| Formula | Space group | System | measured | Functional | Remark | Result |
|---|---|---|---|---|---|---|
| Co<sub>6</sub>MgGe<sub>6</sub> | #191 | - | - | PBE | - | density of states within about 0.4 eV of the Fermi level 0.597 states/eV per atom |
| orthorhombic PtSi | Pnma | - | - | r2SCAN | - | density of states within about 0.4 eV of the Fermi level 0.228 states/eV per atom |
| Ni<sub>12</sub>Lu<sub>2</sub>P<sub>7</sub> | #174 | - | - | r2SCAN | - | density of states within about 0.4 eV of the Fermi level 0.480 states/eV per atom |
| TaCoCu | Cmcm | - | - | PBE | - | density of states within about 0.4 eV of the Fermi level 1.175 states/eV per atom; spin polarisation near the Fermi level -2.34 %; largest spin moment on one atom 0.746 μB |
| Pd<sub>5</sub>Si<sub>6</sub> | #15 | at 6 GPa | - | PBEsol | - | density of states within about 0.4 eV of the Fermi level 0.304 states/eV per atom |
| Mn<sub>2</sub>Rh<sub>2</sub>SbIn<sub>3</sub> | #6 | - | - | vdW-DF2 | - | density of states within about 0.4 eV of the Fermi level 0.691 states/eV per atom; largest spin moment on one atom 3.291 μB |
| Ni<sub>9</sub>PtFeMn | #38 | +2.4% biaxial strain in the (001) plane | - | PBEsol | doubtful | density of states within about 0.4 eV of the Fermi level 1.175 states/eV per atom; spin polarisation near the Fermi level -39.34 %; energy relative to the unstrained cell 14.79 meV/atom |
| TaNbIn2Se4 | P-6m2 | at 3 GPa | - | PBE | - | density of states within about 0.4 eV of the Fermi level 0.346 states/eV per atom |
| HfRu3Nb2N6 | P3m1 | - | - | PBEsol | - | density of states within about 0.4 eV of the Fermi level 0.454 states/eV per atom |
| Si<sub>3</sub>C | #156 | at 1.5 GPa | - | GFN1-xTB (tight binding) | - | density of states within about 0.4 eV of the Fermi level 0.119 states/eV per atom |
| HfTi2VO8 | Imm2 | - | - | PBEsol | - | density of states within about 0.4 eV of the Fermi level 0.299 states/eV per atom; spin polarisation near the Fermi level 89.74 %; largest spin moment on one atom 0.888 μB |
| Fe<sub>2</sub>Y | #194 | +2.25% biaxial strain in the (0001) plane, other dimensions held | unstrained Fe2Y (MgCu2 type, Fd-3m): ordered moment = 1.77 μB (for Fe) | PBEsol | - | density of states within about 0.4 eV of the Fermi level 1.059 states/eV per atom; spin polarisation near the Fermi level -21.53 %; largest spin moment on one atom 1.903 μB; energy relative to the unstrained cell 10.97 meV/atom; mean in-plane stress, positive in tension 4.533 GPa |
| ordered ScTe<sub>0.5</sub>Se<sub>0.5</sub> | #156 | +0.8% biaxial strain in the (0001) plane | - | vdW-DF2 | doubtful: the average over energy may be far from the value at the Fermi level itself, and can even change the other way | density of states within about 0.4 eV of the Fermi level 0.614 states/eV per atom |
| Co<sub>2</sub>MnB | #62 | - | - | PBEsol | - | density of states within about 0.4 eV of the Fermi level 0.911 states/eV per atom; spin polarisation near the Fermi level -9.34 %; largest spin moment on one atom 2.644 μB |
| Sn<sub>6</sub>Mn<sub>6</sub>Hf | #191 | - | - | optB88-vdW | doubtful: the average over energy may be far from the value at the Fermi level itself, and can even change the other way | density of states within about 0.4 eV of the Fermi level 0.562 states/eV per atom; spin polarisation near the Fermi level -2.33 % |
| ordered Mg<sub>0.5</sub>Cd<sub>0.5</sub>CuO<sub>2</sub> | #6 | Pm order with 62% unlike pairs | - | r2SCAN | doubtful | density of states within about 0.4 eV of the Fermi level 0.340 states/eV per atom; spin polarisation near the Fermi level -82.64 % |
| Ru4Pt2NiAl7 | P4mm | +2.4% uniaxial strain along [110], other dimensions held | - | LDA | - | density of states within about 0.4 eV of the Fermi level 0.459 states/eV per atom |
| MoW<sub>4</sub>NbC<sub>6</sub> | #187 | -3% biaxial strain in the (0001) plane | - | r2SCAN | - | density of states within about 0.4 eV of the Fermi level 0.240 states/eV per atom |
| FeGe<sub>2</sub> | #69 | - | FeGe2 (I4/mcm): ordered moment = 1 μB (for Fe, 4.2 K, approximate) | r2SCAN+rVV10 | - | density of states within about 0.4 eV of the Fermi level 0.309 states/eV per atom; largest spin moment on one atom 1.864 μB |
| CoCdO<sub>3</sub> | #221 | - | - | LDA+U | - | density of states within about 0.4 eV of the Fermi level 0.666 states/eV per atom; spin polarisation near the Fermi level -71.39 %; largest spin moment on one atom 2.013 μB |
| AuInSnO4 | Pmc21 | - | - | PBEsol | doubtful | density of states within about 0.4 eV of the Fermi level 0.072 states/eV per atom |
| Hf5ZrN6 | C2/m | - | - | LDA | - | density of states within about 0.4 eV of the Fermi level 0.294 states/eV per atom |
| Sn<sub>6</sub>In<sub>3</sub>PdAu<sub>2</sub> | #8 | - | - | PBE | - | density of states within about 0.4 eV of the Fermi level 0.420 states/eV per atom |
| NiS | P42/m | - | - | PBE | doubtful | density of states within about 0.4 eV of the Fermi level 0.409 states/eV per atom |
| W<sub>5</sub>Ge<sub>3</sub> | #193 | +1% biaxial strain in the (10-10) plane, other dimensions held | - | PBEsol | - | density of states within about 0.4 eV of the Fermi level 0.707 states/eV per atom; energy relative to the unstrained cell 5.163 meV/atom; mean in-plane stress, positive in tension 5.221 GPa |
| Ti<sub>2</sub>TaHf<sub>3</sub>N<sub>6</sub> | #12 | -4.5% biaxial strain in the (001) plane, other dimensions held | - | revTPSS | - | density of states within about 0.4 eV of the Fermi level 0.357 states/eV per atom |
| ordered WGe<sub>0.5</sub>Si<sub>0.5</sub>O<sub>4</sub> | #82 | - | - | r2SCAN+rVV10 | - | density of states within about 0.4 eV of the Fermi level 0.395 states/eV per atom |
| Cu<sub>8</sub>PdMg<sub>3</sub> | #115 | +4.5% shear strain between [100] and [001] | - | PBEsol | - | density of states within about 0.4 eV of the Fermi level 0.355 states/eV per atom; shear stress 2.553 GPa |
| Si<sub>2</sub>CGe | #156 | -3% biaxial strain in the (0001) plane | - | RPBE | - | density of states within about 0.4 eV of the Fermi level 0.264 states/eV per atom |
| V<sub>3</sub>MnLi<sub>2</sub>O<sub>8</sub> | #166 | at 2 GPa | - | AM05 | - | density of states within about 0.4 eV of the Fermi level 0.583 states/eV per atom; spin polarisation near the Fermi level 51.29 %; largest spin moment on one atom 2.988 μB |
| Li<sub>9</sub>Ge<sub>4</sub> | #194 | +2.4% uniaxial strain along [0001] | - | PBE | - | density of states within about 0.4 eV of the Fermi level 0.214 states/eV per atom; energy relative to the unstrained cell 3.048 meV/atom; uniaxial stress, positive in tension 2.312 GPa |
| WSeO6 | Cmm2 | on the lattice of WMoO6 | - | PBEsol | - | density of states within about 0.4 eV of the Fermi level 0.400 states/eV per atom |